At the r²SCAN+rVV10 level, a rearranged m-ZrO2(001) slab with HF adsorbed on the bare surface at an areal density of 16.8 nm⁻² (periodic surface cell, 1.07 nm² in area) (remark: a rebuilt layer, which a real surface needn't reach) shows a mean q_Bader(O) before modification, lifted surface O bonded to 2 added H atoms of -1.26 e, an average Bader atomic charge after the modification, for lifted surface O bonded to 2 of the added H of -1.23 e, a ⟨d(O–Zr)⟩ before modification (unbroken back bonds, lifted surface O bound to 2 added H) of 1.992 Å and an average length of the remaining back bonds to Zr on the modified surface, for lifted surface O binding 2 added H of 2.247 Å.